zincblende GaP, chlorine in an interstitial position; DD-RSH-CAM; nearest-neighbour Cl–P distance, charge state +1: 2.17 angstrom; nearest-neighbour Cl–Ga distance, charge state -1: 2.39 angstrom